Computed values

| Compound | Method | Result |
|---|---|---|
| Pbcn CaNb2O6(100) on P63/mmc MgMoN2(10-10), fit 2 | r2SCAN+rVV10 with HSE06 band edges | valence-band offset (CaNb₂O₆ minus MgMoN₂) -4.27 eV; conduction-band offset (CaNb₂O₆ minus MgMoN₂) -0.263 eV |
| Fm3̄m PbS(110)/C2/c Al₂Ge₂O₇(111̄) heterojunction | r2SCAN+rVV10 with HSE06 band edges | valence-band offset (PbS minus Al₂Ge₂O₇) 3.75 eV; conduction-band offset (PbS minus Al₂Ge₂O₇) -1.46 eV |
| Pnma SrZnO₂(001)/Pnma SrY₂O₄(100) heterojunction | r2SCAN+rVV10 with HSE06 band edges | valence-band offset (SrZnO₂ minus SrY₂O₄) 0.511 eV; conduction-band offset (SrZnO₂ minus SrY₂O₄) -0.934 eV |
| Cm InGa₃N₄(010) [wurtzite (11-20)]/I4₁/a BaMoO₄(001) heterojunction | r2SCAN+rVV10 with HSE06 band edges | valence-band offset (InGa₃N₄ minus BaMoO₄) 2.50 eV; conduction-band offset (InGa₃N₄ minus BaMoO₄) -0.832 eV |
| R3̄ CaSnO₃(011̄2)/I4̄2d CuGaS₂(101) heterojunction | r2SCAN+rVV10 with HSE06 band edges | valence-band offset (CaSnO₃ minus CuGaS₂) -2.68 eV; conduction-band offset (CaSnO₃ minus CuGaS₂) -0.0581 eV |
| P42/mnm SnO2(100) on Pnnm PtO2(110) | r2SCAN+rVV10 with HSE06 band edges | valence-band offset (SnO₂ minus PtO₂) -0.798 eV; conduction-band offset (SnO₂ minus PtO₂) -0.0581 eV |
| P4/nmm Bi₂OS₂(001)/P4/nmm LaCuOSe(102) heterojunction | r2SCAN+rVV10 with HSE06 band edges | valence-band offset (Bi₂OS₂ minus LaCuOSe) -0.678 eV; conduction-band offset (Bi₂OS₂ minus LaCuOSe) -2.36 eV |
| F4̄3m GaP(100)/P6₃mc GaN(112̄0) heterojunction | r2SCAN+rVV10 with HSE06 band edges | valence-band offset (GaP minus GaN) 0.871 eV; conduction-band offset (GaP minus GaN) -0.116 eV |